At the hybrid DFT (HSE06) level, Sc4AsSe4 in C2/m, no. 12 (in the unit cell of Sc4AsTe4) shows a computed energy band gap of 0.00 eV. At the WC level, Y2S2Te in I4/mmm shows a computed energy band gap of 0.60 eV. At the r2SCAN-L level, ScLi4Sn in F-43m, no. 216 shows a computed energy band gap of 0.00 eV. According to DFT (PBEsol), VFe2 in I4/mmm, no. 139 (remark: doubtful) has a computed energy band gap of 0.00 eV.